Calculated properties

La1 Te6 Tl3 Y2 in C2/m; r2SCAN+rVV10; Tl 6s electron count per atom (filled states): 1.9; occupied Tl 6s band center relative to the valence band maximum: -5.26 eV; Tl 6p electron count per atom (filled states): 1.0; La 5d electron count per atom (filled states): 1.9; La 4f electron count per atom (filled states): 0.2; occupied La 4f band center relative to the valence band maximum: -1.81 eV
Co2 Sb1 Te3 in Pm; DFT (r2SCAN); Te 5s electron count per atom (filled states): 1.8; DOS-weighted average of E − E$_{F}$ over occupied Te 5s states: -12.12 eV; Te 5p electron count per atom (filled states): 4.2; DOS-weighted average of E − E$_{F}$ over occupied Te 5p states: -3.99 eV
Cd1 O6 Pu1 Rb2 in Fm$\bar{3}$m; DFT (r2SCAN); Pu 5f electron count per atom (filled states): 4.8; DOS-weighted average of E − E$_{F}$ over occupied Pu 5f states: -1.93 eV; O 2p electron count per atom (filled states): 4.7; DOS-weighted average of E − E$_{F}$ over occupied O 2p states: -2.02 eV
La3 Pt2 Sn3 in Cmcm; DFT (r2SCAN); Sn 5s electron count per atom (filled states): 1.4; DOS-weighted average of E − E$_{F}$ over occupied Sn 5s states: -7.44 eV; Sn 5p electron count per atom (filled states): 2.8; DOS-weighted average of E − E$_{F}$ over occupied Sn 5p states: -2.36 eV